DFT results

LAK on r²SCAN geometries gives an O atom (bonded to 2 Ga and 1 Zn at 1.87 to 1.92 Å) in InGaZnO4 quenched into the amorphous state at 3 K ps⁻¹ (no defects, quench #4) (remark: such values missed their lab check; a learned potential made the glass) a ¹⁷O NMR quadrupolar coupling parameter C_Q of 5.24 MHz.